First-principles data

According to MACE-MPA-0 (machine-learned potential), the (100) face of CdBa2B2O6 in C2/m, no. 12 (8.5 Å film) has a specific surface energy of 0.7 J/m2. At the r2SCAN meta-GGA level, the (101) face of SnGaMg4 in P4/mmm, no. 123 (3.8 Å film) shows a specific surface energy of 0.6 J/m2. According to r2SCAN meta-GGA, the (100) face of CuCs2BrCl6 in I4/mmm, no. 139 (15.0 Å film) has a specific surface energy of 0.1 J/m2. According to MACE-MPA-0 (machine-learned potential), the (10-10) face of AlCo4W in P-3m1, no. 164 (12.0 Å film) has a specific surface energy of 2.3 J/m2. According to r2SCAN meta-GGA, the (001) face of W6Ta in I4/mmm, no. 139 (11.1 Å film) has a specific surface energy of 4.6 J/m2. According to DFT-LDA, the (10-10) face of Cu3Ni3Ti2 in R32, no. 155 (3.9 Å film) (remark: doubtful: it includes the strain energy of another functional's geometry) has a specific surface energy of 2.6 J/m2. At the HSE06 hybrid DFT level, the (100) face of Ga4GeSb2Te in I-42m, no. 121 (12.1 Å film) shows a specific surface energy of 0.8 J/m2. According to DFT (PBEsol), the (11-20) face of MnAgSe2 in R3m, no. 160 (7.3 Å film) (remark: not the ground state) has a specific surface energy of 0.4 J/m2. According to HSE06 hybrid DFT, the (10-10) face of Co4MoNb in P-3m1, no. 164 (12.1 Å film) (remark: doubtful: it includes the strain energy of another functional's geometry) has a specific surface energy of 2.5 J/m2. According to r2SCAN+rVV10, the (10-10) face of CoRh2 in P-3m1, no. 164 (9.1 Å film) has a specific surface energy of 2.8 J/m2. At the rev-vdW-DF2 level, the (010) face of PdLa2Ge2 in C2/m, no. 12 (6.6 Å film) (remark: doubtful: it includes the strain energy of another functional's geometry) shows a specific surface energy of 1.3 J/m2. At the HSE06 hybrid DFT level, the (11-20) surface of AuCu5Sn6 in R-3 (7.2 Å film) (remark: doubtful: it includes the strain energy of another functional's geometry) shows a specific surface energy of 0.8 J/m2. According to DFT (PBEsol), the (100) face of Mo5Nb2Ta in I4/mmm, no. 139 (11.2 Å film) has a specific surface energy of 3.0 J/m2. According to r2SCAN meta-GGA, the (001) face of tetragonal gadolinium niobate (8.3 Å film) (remark: doubtful: it includes the strain energy of another functional's geometry) has a specific surface energy of 0.9 J/m2. At the EAM (force field) level, the (10-10) face of Cu4Ag5 in P-3m1, no. 164 (9.6 Å film) shows a specific surface energy of 0.9 J/m2. At the DFT (PBEsol) level, the (100) face of Pd3PtP in C2/m, no. 12 (10.9 Å film) shows a specific surface energy of 1.6 J/m2.